We ran HSE06 on r2SCAN+rVV10 geometries on a vacuum-separated HfO$_{2}$ (101) slab containing 8 cation planes and constructed from the non-centrosymmetric orthorhombic structure (space group Pca2_1) (biaxially strained by -3%, bare surfaces, polar axis [001], surface polarity assigned as cut) (remark: not checked against measurements) and found that its energy of the equally strained crystal that it was cut from relative to the bulk monoclinic (P21/c) phase without strain is 160.3 meV per cation.
We ran one-shot HSE06 on r2SCAN+rVV10 orbitals and geometries on a free-standing (001) film of 6 cation layers cut from polar orthorhombic (Pca21) ZrO2 (polar axis c, at +1.5% biaxial strain, bare, faces named by its polarization as cut) (remark: not checked against measurements) and found that its energy of the equally strained crystal that it was cut from relative to the bulk monoclinic (P21/c) phase without strain is 86.5 meV per cation.
We ran PBEsol on r2SCAN+rVV10 geometries on a free-standing (101) slab of tetragonal (P42/nmc) Hf$_{0.5}$Zr$_{0.5}$O$_{2}$ with 5 cation layers (bare slab biaxially strained by +1.5%, Hf and Zr on alternating cation planes, indices based on a 3.6 × 3.6 × 5.2 Å unit cell) (remark: not checked against measurements) and found that its energy of the equally strained crystal that it was cut from relative to the bulk monoclinic (P21/c) phase without strain is 118.3 meV per cation.